Calculated properties

* BiZn2Mn2GaTe4 [R3m]: r2SCAN+rVV10 max. atomic moment 4.33 μ_B, spontaneous magnetization 0.00 T, E(lowest non-FM order) − E(FM) -91 meV per magnetic atom
* La5YGe4 (lanthanum yttrium germanide) [R-3]: r²SCAN (remark: the magnetic order is undecided) max. atomic moment 0.08 μ_B, spontaneous magnetization 0.04 T, Fermi-level spin polarization magnitude 3 %
* CuMnTeO4F2 [Pna2_1]: r2SCAN+U max. atomic moment 4.09 μ_B, spontaneous magnetization 0.44 T, E(lowest non-FM order) − E(FM) -33.5 meV per magnetic atom
* Na2CrMoO4 (sodium chromium molybdenum oxide) [P2/m]: r2SCAN+U max. atomic moment 2.47 μ_B, spontaneous magnetization 0.00 T, E(lowest non-FM order) − E(FM) -86 meV per magnetic atom